Calculated properties

compound	symmetry	system	functional	isotropic ¹⁴N hyperfine coupling a [MHz]	axial ¹⁴N hyperfine coupling b (A∥ = a + 2b) [MHz]	quadrupole coupling eQVzz/h of ¹⁴N [MHz]	field-gradient asymmetry η	net spin on the atom (in its Voronoi cell) [electrons]	net p spin on the atom (in its PAW sphere) [electrons]
β-Si3N4	P63/m	interstitial Ta atom (Ta_{i}), charge +1, spin 1, about S6 symmetry, nucleus: N with 3 Si at 1.71 to 1.73 Å, 4.46 Å from the atom with the most spin, mean of 6 alike	HSE06	0.53	0.10	-2.42	0.05	0.002	0.001